Simulation summary

1. B1 In1 Ti1 [P6_3/mmc, hexagonal]: r²SCAN volume 14.6 Å³ per atom
2. half-Heusler MgNiBi: PBE volume 20.6 Å³ per atom
3. Mn5Sb2O12 [R-3]: r²SCAN net magnetic moment 0.00 μB per atom
4. La2AgGaO6 [R-3]: r²SCAN density 7.15 g/cm³, energy above competing phases 117 meV/atom, cohesive energy 5.42 eV/atom